Computed values

At the r2SCAN level, VMo2CrO6 (R3, No. 146) shows a density of states within about 0.2 eV of the Fermi level of 0.444 states/eV per atom.
According to MACE-MPA-0 (machine-learned potential), FeCd2Ag (P4/mmm, No. 123) ((001) in-plane biaxial strain of +1%) has a volume of 18.0 Å³/atom.
According to r2SCAN+D3(BJ), VWSe3Te (P3m1, No. 156) (in the TaWSe3Te lattice) (remark: without LO-TO splitting) has a highest zone-center phonon frequency of 339 cm-1.
According to r2SCAN+rVV10, Mg6SeSTe4 (C2/m, No. 12) has a volume of 23.6 Å³/atom.
According to PBEsol, NbCoPd (Imm2) has a bulk modulus of 213 GPa.
According to MACE-MPA-0 (machine-learned potential), NaBaLaCl6 (P3, No. 143) (remark: without LO-TO splitting) has a highest zone-center phonon frequency of 222 cm-1.
At the PET-OMat-S (machine-learned potential) level, PbGe4SSe4 (R3m, No. 160) shows a volume of 24.6 Å³/atom.
According to LDA, TiVZn4 (F-43m, No. 216) (remark: not the ground state; doubtful: differences from other cells or methods may come from unequal k-meshes, smearings or other settings) has a largest spin moment on one atom of 1.161 μB.